DFT results

r2SCAN predicts that InLiNbRh (F4̄3m, no. 216) has a hydrostatic pressure coefficient of the energy gap of 0.3 meV/GPa, a calculated derivative of the band gap with respect to ln V of -0.04 eV, a calculated change in the smallest direct energy gap per unit volumetric strain of -0.66 eV and an inverse volume compressibility of 149 GPa.
r2SCAN predicts that CrCu₃O₁₆P₄ (Pm, no. 6) has a hydrostatic pressure coefficient of the energy gap of 61.1 meV/GPa, a calculated derivative of the band gap with respect to ln V of -2.38 eV, a calculated change in the smallest direct energy gap per unit volumetric strain of 1.24 eV, a d ln M/d ln V of 0.15 and an inverse volume compressibility of 39.0 GPa.
r²SCAN+U gives MnSeO4 (Pnma) a hydrostatic pressure coefficient of the energy gap of -27.5 meV/GPa, a calculated derivative of the band gap with respect to ln V of 1.60 eV, a calculated change in the smallest direct energy gap per unit volumetric strain of 1.62 eV, a d ln M/d ln V of 0.06 and an inverse volume compressibility of 58.2 GPa.
r2SCAN predicts that HgSn₂Sr₄ (R3̄m, no. 166) has a hydrostatic pressure coefficient of the energy gap of -68.5 meV/GPa, a calculated derivative of the band gap with respect to ln V of 2.03 eV, a calculated change in the smallest direct energy gap per unit volumetric strain of 0.83 eV and an inverse volume compressibility of 29.6 GPa.
r²SCAN+rVV10 gives Br (Cmce) a hydrostatic pressure coefficient of the energy gap of -45.1 meV/GPa, a calculated derivative of the band gap with respect to ln V of 0.62 eV, a calculated change in the smallest direct energy gap per unit volumetric strain of -0.10 eV and an inverse volume compressibility of 13.7 GPa. Experimentally, Br (Cmce) has a bulk modulus of 14.3 GPa (solid).
r²SCAN+U predicts that Cu₂NiO₄ (C2/c, no. 15) has a hydrostatic pressure coefficient of the energy gap of -0.1 meV/GPa, a calculated derivative of the band gap with respect to ln V of 0.01 eV, a calculated change in the smallest direct energy gap per unit volumetric strain of 0.06 eV, a d ln M/d ln V of 0.08 and an inverse volume compressibility of 146 GPa.
r2SCAN predicts that NaEr(PO4)F (C2/m) (remark: 4f levels left out) has a hydrostatic pressure coefficient of the energy gap of 58.3 meV/GPa, a calculated derivative of the band gap with respect to ln V of -7.09 eV, a calculated change in the smallest direct energy gap per unit volumetric strain of -7.54 eV and an inverse volume compressibility of 122 GPa.
r2SCAN predicts that BrGd₃S₈Si₂ (C2/c, no. 15) has a hydrostatic pressure coefficient of the energy gap of 35.9 meV/GPa, a calculated derivative of the band gap with respect to ln V of -1.93 eV, a calculated change in the smallest direct energy gap per unit volumetric strain of -2.06 eV, a d ln M/d ln V of 0.01 and an inverse volume compressibility of 53.8 GPa.
r²SCAN+rVV10 gives SrLa2Se4 (Fd-3m) a hydrostatic pressure coefficient of the energy gap of -26.6 meV/GPa, a calculated derivative of the band gap with respect to ln V of 1.20 eV, a calculated change in the smallest direct energy gap per unit volumetric strain of 1.03 eV and an inverse volume compressibility of 45.0 GPa.
r²SCAN+rVV10 gives CaS₂Sn (P2₁/m, no. 11) a hydrostatic pressure coefficient of the energy gap of -31.2 meV/GPa, a calculated derivative of the band gap with respect to ln V of 1.48 eV, a calculated change in the smallest direct energy gap per unit volumetric strain of 1.46 eV and an inverse volume compressibility of 47.5 GPa.
r²SCAN+U+rVV10 gives I₃Mn₂O₅Sb₃ (P1̄, no. 2) a hydrostatic pressure coefficient of the energy gap of -74.6 meV/GPa, a calculated derivative of the band gap with respect to ln V of 1.39 eV, a calculated change in the smallest direct energy gap per unit volumetric strain of 1.44 eV, a d ln M/d ln V of 0.02 and an inverse volume compressibility of 18.6 GPa.
r²SCAN+rVV10 predicts that AlO₃Sb (R3̄, no. 148) has a hydrostatic pressure coefficient of the energy gap of -139 meV/GPa, a calculated derivative of the band gap with respect to ln V of 3.40 eV, a calculated change in the smallest direct energy gap per unit volumetric strain of 2.77 eV and an inverse volume compressibility of 24.4 GPa.
r²SCAN+U gives AlCrF₅ (Immm, no. 71) a hydrostatic pressure coefficient of the energy gap of -4.0 meV/GPa, a calculated derivative of the band gap with respect to ln V of 0.42 eV, a calculated change in the smallest direct energy gap per unit volumetric strain of 0.35 eV, a d ln M/d ln V of 0.01 and an inverse volume compressibility of 106 GPa.
r2SCAN gives ZrGe2O6 (P-31m) a hydrostatic pressure coefficient of the energy gap of 22.6 meV/GPa, a calculated derivative of the band gap with respect to ln V of -5.30 eV, a calculated change in the smallest direct energy gap per unit volumetric strain of -6.01 eV and an inverse volume compressibility of 234 GPa.
r²SCAN+rVV10 gives ordered AgGa₀.₅Al₀.₅Se₂ (I4̄, no. 82) a hydrostatic pressure coefficient of the energy gap of 50.5 meV/GPa, a calculated derivative of the band gap with respect to ln V of -3.09 eV, a calculated change in the smallest direct energy gap per unit volumetric strain of -3.09 eV and an inverse volume compressibility of 61.3 GPa.
r2SCAN gives Ba3YRu2O9 (P63/mmc) a hydrostatic pressure coefficient of the energy gap of 16.8 meV/GPa, a calculated derivative of the band gap with respect to ln V of -2.19 eV, a d ln M/d ln V of 0.13 and an inverse volume compressibility of 130 GPa.
r²SCAN+rVV10 gives C₇H₁₄Br₂O₃ (Pmn2₁, no. 31) a hydrostatic pressure coefficient of the energy gap of 10.5 meV/GPa, a calculated derivative of the band gap with respect to ln V of -0.10 eV, a calculated change in the smallest direct energy gap per unit volumetric strain of -0.87 eV and an inverse volume compressibility of 9.9 GPa.
r2SCAN gives Ru₃Si₂Ta₂ (R3m, no. 160) a hydrostatic pressure coefficient of the energy gap of -4.1 meV/GPa, a calculated derivative of the band gap with respect to ln V of 1.03 eV, a calculated change in the smallest direct energy gap per unit volumetric strain of 1.94 eV and an inverse volume compressibility of 249 GPa.
r²SCAN+rVV10 predicts that Cl₄SrZn (I4₁/a, no. 88) has a hydrostatic pressure coefficient of the energy gap of 95.4 meV/GPa, a calculated derivative of the band gap with respect to ln V of -3.84 eV, a calculated change in the smallest direct energy gap per unit volumetric strain of -3.84 eV and an inverse volume compressibility of 40.3 GPa.
r²SCAN+rVV10 predicts that C₁₄H₂₈Cu₂O₂₀ (P1̄, no. 2) has a hydrostatic pressure coefficient of the energy gap of 61.2 meV/GPa, a calculated derivative of the band gap with respect to ln V of -1.91 eV, a calculated change in the smallest direct energy gap per unit volumetric strain of -1.89 eV and an inverse volume compressibility of 31.2 GPa.
r²SCAN+rVV10 predicts that La₃S₆Y (R3̄, no. 148) has a hydrostatic pressure coefficient of the energy gap of -5.9 meV/GPa, a calculated derivative of the band gap with respect to ln V of 0.38 eV, a calculated change in the smallest direct energy gap per unit volumetric strain of 0.38 eV and an inverse volume compressibility of 63.3 GPa.
r²SCAN+rVV10 predicts that C18H24Au2Cl2N8P2 (P-1) has a hydrostatic pressure coefficient of the energy gap of -167 meV/GPa, a calculated derivative of the band gap with respect to ln V of 2.01 eV, a calculated change in the smallest direct energy gap per unit volumetric strain of 1.95 eV and an inverse volume compressibility of 12.0 GPa.
r²SCAN+rVV10 predicts that NaAuBr4·2H2O (Pnma) has a hydrostatic pressure coefficient of the energy gap of -90.7 meV/GPa, a calculated derivative of the band gap with respect to ln V of 1.56 eV, a calculated change in the smallest direct energy gap per unit volumetric strain of 1.61 eV and an inverse volume compressibility of 17.2 GPa.
r²SCAN+rVV10 gives AlBr₄Tl (P2/c, no. 13) a hydrostatic pressure coefficient of the energy gap of -103 meV/GPa, a calculated derivative of the band gap with respect to ln V of 1.39 eV, a calculated change in the smallest direct energy gap per unit volumetric strain of 1.16 eV and an inverse volume compressibility of 13.5 GPa.
r²SCAN+U predicts that KNiH₉C₂O₁₀ (P1̄, no. 2) has a hydrostatic pressure coefficient of the energy gap of 35.4 meV/GPa, a calculated derivative of the band gap with respect to ln V of -1.17 eV, a calculated change in the smallest direct energy gap per unit volumetric strain of -3.14 eV, a d ln M/d ln V of -0.02 and an inverse volume compressibility of 33.1 GPa.
r2SCAN predicts that BrH₃Li₄O₃ (P2₁/m, no. 11) has a hydrostatic pressure coefficient of the energy gap of 97.6 meV/GPa, a calculated derivative of the band gap with respect to ln V of -2.08 eV, a calculated change in the smallest direct energy gap per unit volumetric strain of -2.08 eV and an inverse volume compressibility of 21.3 GPa.
r²SCAN+U gives MnO₃Se (P2₁/c, no. 14) a hydrostatic pressure coefficient of the energy gap of -26.0 meV/GPa, a calculated derivative of the band gap with respect to ln V of 0.79 eV, a calculated change in the smallest direct energy gap per unit volumetric strain of 1.94 eV, a d ln M/d ln V of 0.03 and an inverse volume compressibility of 30.4 GPa.
r2SCAN predicts that Mg2GaVN4 (Pmn21) has a hydrostatic pressure coefficient of the energy gap of 16.5 meV/GPa, a calculated derivative of the band gap with respect to ln V of -2.57 eV, a calculated change in the smallest direct energy gap per unit volumetric strain of -2.79 eV and an inverse volume compressibility of 155 GPa.
r²SCAN+U gives CaO₁₂P₃TiW (Cc, no. 9) a hydrostatic pressure coefficient of the energy gap of -12.6 meV/GPa, a calculated derivative of the band gap with respect to ln V of 1.71 eV, a calculated change in the smallest direct energy gap per unit volumetric strain of 1.12 eV, a d ln M/d ln V of 0.12 and an inverse volume compressibility of 135 GPa.
r²SCAN+U gives Rb₂Ni(SO₄)₂·6H₂O Tutton salt a hydrostatic pressure coefficient of the energy gap of 57.8 meV/GPa, a calculated derivative of the band gap with respect to ln V of -1.64 eV, a calculated change in the smallest direct energy gap per unit volumetric strain of -3.77 eV, a d ln M/d ln V of -0.02 and an inverse volume compressibility of 28.3 GPa.
r²SCAN+U predicts that FeO₆RuSr₂ (Fm3̄m, no. 225) has a hydrostatic pressure coefficient of the energy gap of -3.6 meV/GPa, a calculated derivative of the band gap with respect to ln V of 0.62 eV, a calculated change in the smallest direct energy gap per unit volumetric strain of 0.70 eV, a d ln M/d ln V of 0.12 and an inverse volume compressibility of 174 GPa.
r2SCAN predicts that Cu₂Ho₂O₅ (Pna2₁, no. 33) (remark: 4f levels left out; 4f moments left out) has a hydrostatic pressure coefficient of the energy gap of 4.5 meV/GPa, a calculated derivative of the band gap with respect to ln V of -0.60 eV, a calculated change in the smallest direct energy gap per unit volumetric strain of -0.49 eV, a d ln M/d ln V of 0.08 and an inverse volume compressibility of 135 GPa.